First-principles data

formula	space group	method	result
C$_2$N$_2$Ru	P-31m, no. 162	r2SCAN	computed E$_g$ (direct) 0.41 eV
Lu2HfO5	C2/c	PBE	crystal density 9.09 g cm⁻³; energy above the lowest-energy combination of other phases 41 meV per atom; cohesive energy of the solid 7.26 eV atom⁻¹
B$_2$Pt$_6$ScTm	P4mm, no. 99	PBE	crystal density 15.01 g cm⁻³; energy above the lowest-energy combination of other phases 8 meV per atom; density of states at the Fermi level 0.20 per eV per atom
TiIF3	P4/nmm, tetragonal	r²SCAN+D4	crystal density 4.06 g cm⁻³; energy above the lowest-energy combination of other phases 33 meV per atom
H$_4$Li$_7$N	I4/mmm, no. 139	r2SCAN	E$_{form}$ -0.35 eV atom⁻¹
AuGeY	Imm2, no. 44	r2SCAN	modulus of rigidity (G) 54 GPa; E-modulus 137 GPa
AlMnSi	P4/nmm, no. 129	r2SCAN	E$_{form}$ -0.32 eV atom⁻¹
Ca$_4$Sb$_4$Sr	Cmce, no. 64	r²SCAN+rVV10	computed energy band gap 0.16 eV